Sn₂ZnSr (P2₁/m, No. 11), (110) surface plane, t_film = 9.8 Å
functional: HISS
calculated VBM–CBM gap: 0.0 eV

Zn₂RuHf₃ (P4/mmm, No. 123), (110) surface plane, t_film = 9.1 Å
functional: hybrid DFT (HSE06)
calculated VBM–CBM gap: 0.0 eV